- low-density amorphous structure of InGaZnO₄ at 5.24 grams per cubic centimetre, O atom (bonded to 2 In, 1 Ga and 1 Zn; 2.67 Å from the defect) at an O vacancy holding one H (charge -1; as H on metal; the missing O was bonded to 1 In, 1 Ga and 1 Zn; nearest metals Ga at 1.8 Å, Zn at 2.1 Å, In at 2.3 Å, Zn at 2.9 Å and Zn at 3.2 Å): r²SCAN (remark: not checked against measurements; a learned potential made the glass; it may ionize in a larger cell; metals trap two of the electrons, and in HSE06 such forms are almost never as stable as charge +1; without the cell's charged background, about 0.2 eV higher per unit of positive charge; with the core hole its sign may differ) initial-state O 1s core-level binding energy shift relative to the O average in the defect-free film -0.03 eV, initial-state oxygen 1s core-electron binding energy minus that of the same atom without the defect -0.13 eV
- amorphous In-Ga-Zn oxide (In:Ga:Zn = 2:1:2), O atom (bonded to 1 In and 3 Zn; 2.58 Å from the defect) at interstitial H (charge -1; as H on metal; nearest metals Zn at 1.5 Å, Zn at 1.9 Å, Zn at 2.3 Å, In at 2.7 Å and Zn at 3.3 Å): r²SCAN (remark: not checked against measurements; a learned potential made the glass; usually not the lowest form at this charge; includes a lasting rearrangement of the glass; without the cell's charged background, about 0.2 eV higher per unit of positive charge; with the core hole its sign may differ) initial-state O 1s core-level binding energy shift relative to the O average in the defect-free film -0.48 eV, initial-state oxygen 1s core-electron binding energy minus that of the same atom without the defect -0.39 eV
- amorphous 4:2:3 indium-gallium-zinc oxide, O atom (bonded to 1 In, 1 Ga and 1 Zn; to 1 In, 2 Ga and 1 Zn without the defect; 2.93 Å from the defect) at an O vacancy (charge +2; the missing O was bonded to 3 In and 1 Ga; nearest metals In at 2.0 Å, In at 2.4 Å, In at 2.7 Å, Ga at 2.9 Å and In at 3.2 Å): r²SCAN (remark: not checked against measurements; a learned potential made the glass; without the cell's charged background, about 0.2 eV higher per unit of positive charge; with the core hole its sign may differ) initial-state O 1s core-level binding energy shift relative to the O average in the defect-free film -0.35 eV, initial-state oxygen 1s core-electron binding energy minus that of the same atom without the defect -0.48 eV
- amorphous 2:1:1 indium-gallium-zinc oxide, O atom (bonded to 2 In and 2 Ga; 3.49 Å from the defect) at interstitial H (charge +1; as a hydroxyl; nearest metals In at 2.7 Å, In at 2.7 Å, In at 2.8 Å, In at 3.2 Å and Ga at 3.4 Å): r²SCAN (remark: not checked against measurements; a learned potential made the glass; without the cell's charged background, about 0.2 eV higher per unit of positive charge; with the core hole its sign may differ) initial-state O 1s core-level binding energy shift relative to the O average in the defect-free film 0.29 eV, initial-state oxygen 1s core-electron binding energy minus that of the same atom without the defect 0.01 eV
- amorphous In-Ga mixed oxide with a molar In-to-Ga ratio of 3:1, O atom (bonded to 1 In and 2 Ga; 2.72 Å from the defect) at interstitial H (charge -1; as H on metal; nearest metals Ga at 1.5 Å, Ga at 3.0 Å, In at 3.0 Å, Ga at 3.1 Å and Ga at 3.2 Å): r²SCAN (remark: not checked against measurements; a learned potential made the glass; usually not the lowest form at this charge; without the cell's charged background, about 0.2 eV higher per unit of positive charge; with the core hole its sign may differ) initial-state O 1s core-level binding energy shift relative to the O average in the defect-free film 0.31 eV, initial-state oxygen 1s core-electron binding energy minus that of the same atom without the defect -0.04 eV